Simulation summary

With PBE, we obtain for GdVN2S (space group Cmcm) a maximum on-site magnetic moment of 6.79 Bohr magnetons, a μ0M of 1.13 T, a spin polarization ratio at the Fermi energy (absolute value) of 49 % and a lowest energy among non-FM spin configurations, referenced to FM of 5 meV per magnetic atom. With PBE, we obtain for K3MoCl6 (space group P21/c) a maximum on-site magnetic moment of 2.02 Bohr magnetons, a μ0M of 0.00 T and a lowest energy among non-FM spin configurations, referenced to FM of -1 meV per magnetic atom. Calculations on the copper vanadium fluoride CuVF7 (space group P21/m) with r2SCAN+U yield a maximum on-site magnetic moment of 0.75 Bohr magnetons, a μ0M of 0.00 T and a lowest energy among non-FM spin configurations, referenced to FM of -31 meV per magnetic atom. Calculations on intermetallic Lu2Co15Cu2 (space group R-3m) with r2SCAN yield a maximum on-site magnetic moment of 1.90 Bohr magnetons, a μ0M of 1.24 T and a spin polarization ratio at the Fermi energy (absolute value) of 54 %. With r2SCAN, we obtain for NaV2O5 (space group C2/m) a maximum on-site magnetic moment of 0.36 Bohr magnetons, a μ0M of 0.00 T and a lowest energy among non-FM spin configurations, referenced to FM of -9 meV per magnetic atom. Calculations on Na4Fe2ZnAs4 (space group I-42m) with r2SCAN+rVV10 yield a maximum on-site magnetic moment of 3.23 Bohr magnetons, a μ0M of 0.00 T and a lowest energy among non-FM spin configurations, referenced to FM of -360 meV per magnetic atom. With r2SCAN, we obtain for the chromium iron tin germanide CrFe2SnGe2 (space group Cmmm) a maximum on-site magnetic moment of 2.24 Bohr magnetons, a μ0M of 0.73 T, a spin polarization ratio at the Fermi energy (absolute value) of 12 % and a lowest energy among non-FM spin configurations, referenced to FM of 9 meV per magnetic atom. Calculations on the sodium copper cobalt sulfide NaCuCoS2 (space group P3m1) with r2SCAN yield a maximum on-site magnetic moment of 2.20 Bohr magnetons, a μ0M of 0.00 T, a spin polarization ratio at the Fermi energy (absolute value) of 0.0 % and a lowest energy among non-FM spin configurations, referenced to FM of -58 meV per magnetic atom. Calculations on Cs2Cr2OF5 (space group Fmm2) with r2SCAN+U yield a maximum on-site magnetic moment of 2.88 Bohr magnetons, a μ0M of 0.00 T and a lowest energy among non-FM spin configurations, referenced to FM of -81 meV per magnetic atom. With r2SCAN, we obtain for the magnesium iron oxide MgFe2O4 (space group R-3m) a maximum on-site magnetic moment of 3.86 Bohr magnetons, a μ0M of 0.00 T and a lowest energy among non-FM spin configurations, referenced to FM of -201 meV per magnetic atom. Experiment gives MgFe2O4 (magnesioferrite, Fd-3m) a saturation magnetisation of 0.138 T. Experiment gives MgFe2O4 (spinel, Fd-3m) an ordered moment of 3.89 μB (for Fe, Fe3+ on tetrahedral A site, 14 mol% Mg on A sites, neutron diffraction). Calculations on V7O6F2 (space group R-3m) with r2SCAN+U+rVV10 (remark: the magnetic order is undecided) yield a maximum on-site magnetic moment of 2.19 Bohr magnetons and a μ0M of 0.00 T. With r2SCAN+U, we obtain for the sodium iron oxide Na3Fe2O5 (space group P1) a maximum on-site magnetic moment of 3.92 Bohr magnetons, a μ0M of 0.43 T and a lowest energy among non-FM spin configurations, referenced to FM of -25 meV per magnetic atom. With r2SCAN, we obtain for the beryllium cobalt oxide Be2CoO3 (space group Cmc21) a maximum on-site magnetic moment of 2.43 Bohr magnetons, a μ0M of 0.00 T and a lowest energy among non-FM spin configurations, referenced to FM of -17 meV per magnetic atom. With PBE, we obtain for intermetallic GdAl2 (space group P63/mmc) a maximum on-site magnetic moment of 7.15 Bohr magnetons, a μ0M of 1.38 T, a spin polarization ratio at the Fermi energy (absolute value) of 30 % and a lowest energy among non-FM spin configurations, referenced to FM of 4 meV per magnetic atom. In the lab, GdAl2 (MgCu2 type, Fd-3m) shows a saturation moment per atom of 2.37 μB (single crystal, 4.2 K, induction magnetometry). Calculations on the lanthanum zinc cobalt oxide La2ZnCoO6 (space group R-3) with r2SCAN yield a maximum on-site magnetic moment of 0.88 Bohr magnetons and a μ0M of 0.00 T. With r2SCAN+U, we obtain for the titanium oxide Ti2O3 (space group C2/c) a maximum on-site magnetic moment of 0.64 Bohr magnetons, a μ0M of 0.00 T and a lowest energy among non-FM spin configurations, referenced to FM of -120 meV per magnetic atom.